First-principles data

crystal  system  functional  remark  result
hydroxylated m-ZrO₂(-111) (4.5 μ-OH per nm²)  band of the torsion of OH bonded to Zr (mixed with the bend of OH bonded to Hf and Zr; one mode per cell) at the reacting site after the step O-HfCl3* + H2O → O-HfCl2(OH)* + HCl (earlier: HfCl4 binds at O-H and loses Cl as HCl), supercell cross-section 1.3 nm²  PBEsol  not checked against measurements; the product may have lower forms; rough, from few k-points  infrared band strength per cell, summed over the two in-plane axes 340 km/mol
elemental silicon  F-Pt pair (Fᵢ–Pt(Si)), most favourable atomic arrangement for each defect charge  HSE06  -  defect relaxation volume for q = 0 11.3 Å³; min. slope of formation energy vs. (001) biaxial tensile strain across orientational variants of the defect, charge 0 -132 meV/%; max. slope of formation energy vs. (001) biaxial tensile strain across orientational variants of the defect, charge 0 4 meV/%; minimum ∂E_form/∂ε over orientations, uniaxial tension along [110] with lateral relaxation, charge state 0 -132 meV/%; dE_f/dε for uniaxial stress ∥ [110] (ε > 0 in tension, q = 0, max. over orientations) 10 meV/%
single Ta adatom on diamond(111) with one H on each top C atom  -  r²SCAN+rVV10  -  shortest distance to an H atom at the transition state of the lowest-barrier hop 2.70 Å; height above the topmost atom of the clean surface at the saddle point of the lowest-barrier hop 2.39 Å; net Bader charge at the saddle point of the lowest-energy hopping path 0.05 e; magnitude of the adatom's Hirshfeld spin moment at the transition state of the lowest-barrier hop 2.89 μ_B
*Al(CH₃CH(CH₂)CH₃)2Cl → *Al(CH₃CH(CH₂)CH₃)2 + *Cl on RuAl(110) (Al/Ru termination)  -  rev-vdW-DF2  -  Al-Cl bond length in the transition state (breaking bond) 2.95 Å; rigid-slab imaginary frequency at the first-order saddle point, given as a positive number 72 cm-1; net Bader charge on the adsorbate in the activated complex 0.02 e; ZPE correction to the forward barrier -0.02 eV
clean Co(0001) surface  surface Co atom (bonded to 9 Co, and to W of the adsorbate; 0.1 Å below the adsorbate-free surface's top heavy atom) beside the adsorbed product of the step WF6 → WF5* + F*, coverage 1.19 × 10¹⁴ cm⁻²  r²SCAN ΔSCF on r²SCAN+rVV10 geometries  its lab check passed, but had no case like this; the product may have lower forms; about the mean of a spin-split line  Co 2p3/2 binding energy shift relative to the substrate peak 0.21 eV; initial-state contribution to the Co 2p3/2 core-level shift relative to the substrate peak -0.04 eV; final-state term of ΔE_B(Co 2p3/2) relative to the substrate peak 0.25 eV
Pt_4 on single-layer MoTe₂  no reaction with the surface  HSE06+D3(BJ)//r²SCAN+rVV10  the same calculation in r2SCAN+rVV10 missed its lab check  ΔE(upright or heaped − flat-lying) -0.93 eV
a shorted capacitor of polar (Pca21) Hf0.5Zr0.5O2 (001) between Si-ended CoSi2(001) electrodes  8 cation planes thick, ordered alloy, fluorite-type CoSi2 strained to fit the film, abrupt single-domain model, polarization counted from cubic fluorite, with 1/2 O added for each outermost cation at its top interface, polarized toward the top interface, planes counted from the interface that the polarization points away from  r²SCAN+rVV10  not checked against measurements; the electrode is strained by up to 5.1%  average cation charge from Bader analysis in cation layer 7 2.66 e; average cation charge from Bader analysis in cation layer 8 2.51 e
Cl-passivated Si₀.₅Ge₀.₅(100)-2×1 surface with one Cl atom per dimer atom  band of the Si-Cl stretch of Cl bonded to Si (4 modes per cell), supercell cross-section 1.2 nm²  rev-vdW-DF2  not checked against measurements; one random arrangement of the alloy  out-of-plane IR intensity per cell 52 km/mol
amorphous Ga-Zn oxide (Ga:Zn = 2:1)  Zn atom (neighbours O at 1.91, 1.93, 1.99 and 2.05 Å; nearest metal Zn at 2.97 Å; 2.57 Å from the defect) at interstitial H (charge +1; as a hydroxyl; nearest metals Ga at 2.4 Å, Ga at 2.6 Å, Zn at 2.6 Å, Ga at 2.6 Å and Zn at 3.2 Å)  r2SCAN  not checked against measurements; a learned potential made the glass; without the cell's charged background, about 0.2 eV higher per unit of positive charge; with the core hole its sign may differ  initial-state ΔBE(Zn 1s) vs. the Zn mean in the defect-free film -0.23 eV; initial-state Zn 1s core-level shift (CLS) from the same atom's binding energy in the pristine structure 0.64 eV
freestanding (001)-oriented ZrO₂ thin film 6 cation layers thick, cut from the ferroelectric orthorhombic Pca2_1 phase  Ps ∥ c, 1×2, 2 OH⁻ added on the face the polarization points toward and 2 H⁺ on the opposite face, 1 Nb for Zr with 1 N for O per 53 Å² cell, dopants in the first cation layer at the face the polarization points toward  r²SCAN on r²SCAN+rVV10 geometries  not checked against measurements; includes a lasting rearrangement of the host; sensitive to the arrangement of H  vacuum-level offset of the doped film minus that of the undoped film (positively polarized surface relative to negatively polarized surface) -0.17 eV
interstitial H near the interface of SiO2 on Si0.75Ge0.25(110) strained to Si  4.3 Å into the amorphous SiO2 from interface 1, bonded to 1 Si at charge +1, bonded to 1 Si at charge -1  HISS  one site in one model; shallow levels aren't counted; its rebonding leaves an atom further out short of a bond  preferred charge state in the p-type limit (Fermi level at the Si₀.₇₅Ge₀.₂₅ VBM) 1 e; q (E_F at Si₀.₇₅Ge₀.₂₅ CBM) -1 e
diffusion of the interstitial N along the (101) twin boundary in MnP-type NiSi  -  r2SCAN  not checked against measurements; some host atoms leave their sites in the lowest form  migration activation energy E_a,m parallel to [-101] 1.83 eV
rutile tin(IV) oxide  Ruᵢ diffusion, path: the lowest for long-range travel, charge +2  r2SCAN  a change of spin could lower the barrier; a rival form or path lies close; the supercell may bias an open shell's anisotropy; not checked against measurements  ∂E_m/∂ε_biax in the (001) plane, tensile strain positive 153 meV/%; strain derivative of the migration barrier for uniaxial stress along [100] (tensile strain positive) 31 meV/%
nitrogen interstitial close to the SiO₂/Si₃N₄ interface  in a-SiO₂, 5.6 Å from interface 1, bonded to 1 O + 1 Si for q = 0 and 1 O + 2 Si for q = -1  HISS  one site in one model; the same calculation in HSE06 missed its lab check  thermodynamic transition level ε(0/-1) relative to the valence band maximum of amorphous Si₃N₄ 3.23 eV
interstitial F in amorphous InGaZnO4  at a site where it rests at charge -1 as a fluoride ion, with F bonded to Zn at 2.01 Å, Zn at 2.10 Å, In at 2.27 Å, Fermi level at the conduction band minimum, against ½F2  HSE06 (relaxed in HSE06)  a learned potential made the glass; not checked against measurements; one site in one model; includes a lasting rearrangement of the glass  energy required to form the defect in charge state -1 -3.14 eV
In-Ga-Zn oxide (amorphous, 10:1:1 metal atomic ratio)  In atom (bonded to 5 O; to 6 O without the defect; 3.66 Å from the defect) at interstitial H (charge -1; as H on metal; nearest metals In at 1.8 Å, In at 2.8 Å, Zn at 2.9 Å, Ga at 3.2 Å and In at 3.2 Å)  LAK on r²SCAN geometries  such values missed their lab check, which had only other elements; a learned potential made the glass; usually not the lowest form at this charge; includes a lasting rearrangement of the glass  ¹¹⁵In nuclear quadrupole coupling constant (C_Q) -211 MHz